{"compound": "Fe3PS6", "space_group": "Cm", "method": "r2SCAN+rVV10", "maximum local magnetic moment [μB]": 3.48, "net magnetization [T]": 0.28}
{"compound": "CdAl2SnAs4", "space_group": "Pmn21", "method": "r2SCAN+rVV10", "mass per unit volume [g/cm3]": 4.83, "E_compound − E_competing phases [meV per atom]": 16, "cohesion energy [eV per atom]": 3.44}
{"compound": "MgZn2CoTe4", "space_group": "I-42m, No. 121", "method": "r2SCAN", "compression modulus [GPa]": 46}
{"compound": "ScGaAl2O6", "space_group": "Pna2_1, No. 33", "method": "r2SCAN", "E_f [eV per atom]": -3.1}
{"compound": "La2FeTiSiN3", "space_group": "P2_1/m, No. 11", "method": "r2SCAN", "compression modulus [GPa]": 109}
{"compound": "YZn2MoO6", "space_group": "P1", "method": "r2SCAN", "remark": "the magnetic order is undecided", "net magnetization [μ_B/atom]": 0.0}
{"compound": "MgZnScAlSe5", "space_group": "R3m, No. 160", "method": "HSE06", "theoretical electronic band gap [eV]": 1.0}
{"compound": "Fe3Co2", "space_group": "R-3m, No. 166", "method": "r2SCAN", "G [GPa]": 108, "elastic modulus [GPa]": 272}
{"compound": "Nb3B", "space_group": "Cmcm", "method": "r2SCAN", "compression modulus [GPa]": 197}
{"compound": "Cu5O2(PO4)2", "space_group": "P-1, No. 2", "method": "HSE06", "maximum local magnetic moment [μB]": 0.76, "net magnetization [T]": 0.00, "FM stabilisation energy against the most favourable competing order [meV per magnetic atom]": -7}
{"compound": "Cu2WReO6", "space_group": "R-3, No. 148", "method": "r2SCAN+U", "mass per unit volume [g/cm3]": 9.22, "E_compound − E_competing phases [meV per atom]": 185}
{"compound": "In2CrO3", "space_group": "C2/m, No. 12", "method": "r2SCAN+U", "E_f [eV per atom]": -1.6}
{"compound": "AlHfVO6", "space_group": "Pc, No. 7", "method": "r2SCAN", "E_f [eV per atom]": -3.1}
{"compound": "Ra3SrSi2O8", "space_group": "P-3m1", "method": "r2SCAN", "compression modulus [GPa]": 81}
{"compound": "Mn2MoN3", "space_group": "Cm, No. 8", "method": "r2SCAN", "mass per unit volume [g/cm3]": 5.60, "E_compound − E_competing phases [meV per atom]": 99, "cohesion energy [eV per atom]": 4.94}
{"compound": "Ba3SrHf2Re2O12", "space_group": "Pn-3m, No. 224", "system": "(3 1 0)-oriented surface", "method": "r2SCAN", "remark": "may be polar", "surface energy [J m-2]": 1.6}